DFT results

1. CaCo2Sn2 [I4/mmm, tetragonal]: PET-OMat-S (machine-learned potential) atomic volume 20.4 Å³/atom
2. VMo2NbSe8 [P-6m2], As substituting for Se (site 4 of 4), 1 in 24: r²SCAN (remark: doubtful) density of states within about 0.4 eV of the Fermi energy 0.258 states/eV per atom, spin polarization near the Fermi level 7.73 %, total spin magnetic moment of the cell 5.146 Bohr magnetons
3. V3Te4Se2 [Cm]: rMS-RPBEl (remark: doubtful: it includes the strain energy of another functional's geometry) formation energy -0.42 eV/atom
4. LaYO4 [Cm, monoclinic]: r2SCAN+D3(BJ) atomic volume 14.0 Å³/atom
5. (10-11) PtCu6 surface [R-3m, rhombohedral], 3.5 Å thick layer: r2SCAN+D3(BJ) work function 4.50 eV
6. Ca3ZnO4 [Pmn21, orthorhombic], N_O defect (site 3 of 3), on 1 of 16 sublattice sites: r²SCAN a 7.665 Å, lattice parameter b 6.617 Å, lattice parameter c 4.798 Å, doped-site bond distance d_avg, averaged over the 5 nearest neighbours 2.353 Å, lattice volume change on a per-atom basis 0.731 %
7. Ge4SSeTe2 [R3m, rhombohedral], V_Te^0 defect (site 1 of 2), 32-atom cell, chemical potentials of the pure elements: rev-vdW-DF2 (remark: doubtful: it includes the strain energy of another functional's geometry) formation energy 2.71 eV
8. Ba2LaNbO6 [R-3, rhombohedral], V_Ba^0 defect, 30-atom cell, chemical potentials of the pure elements: r²SCAN formation energy 8.26 eV
9. (001) NiCuAl surface [Cmcm, orthorhombic], 5.7 Å thick layer: LDA (remark: doubtful) density of states within about 0.2 eV of the Fermi energy 0.421 states/eV per atom
10. BaGa2O4 [P6322, hexagonal]: r²SCAN formation energy -2.43 eV/atom
11. GaMoO4F [P4/nmm, tetragonal]: r²SCAN calculated direct band gap 3.509 eV
12. elpasolite-type K2LiFeF6, V_Li^0 defect, 40-atom cell, chemical potentials of the pure elements: r²SCAN (remark: doubtful) formation energy 5.84 eV